## gaseous MoCl4(NH2), name: amidotetrachloromolybdenum
CCSD(T)//ωB97X-D3(BJ) results
remark: not checked against measurements; a large triples correction
vertical ionization energy: 9.00 eV

## gaseous AlMe2(OCH2CF3), name: dimethyl(2,2,2-trifluoroethoxo)aluminium
PBE0-D3(BJ)//ωB97X-D3(BJ) results
remark: not checked against measurements
vertical ionization energy: 9.74 eV
adiabatic ionization energy (the cation is rearranged): 8.73 eV
adiabatic electron affinity: 0.31 eV
anion vertical detachment energy: 1.22 eV

## gaseous YBr2, name: yttrium dibromide
CCSD(T)//ωB97X-D3(BJ) results
remark: not checked against measurements
vertical ionization energy: 6.67 eV
adiabatic ionization energy: 6.61 eV
vertical electron affinity: 1.62 eV
adiabatic electron affinity: 1.76 eV
anion vertical detachment energy: 1.78 eV

## gaseous Si(NEt2)2, name: bis(diethylamido)silicon
B2GP-PLYP-D3(BJ)//ωB97X-D3(BJ) results
remark: not checked against measurements
vertical ionization energy: 7.40 eV
adiabatic ionization energy: 7.04 eV